With r2SCAN+rVV10, we obtain for the reaction O-H* + InMe3 → O-InMe2* + CH4 (first ligand exchange) on tetragonal α-cristobalite SiO₂(101), 2.4 OSiMe3 nm⁻² plus 2.4 OH nm⁻² (computational cell spanning 1.63 nm^2) a length of the new In-O bond in the product of 2.09 Å.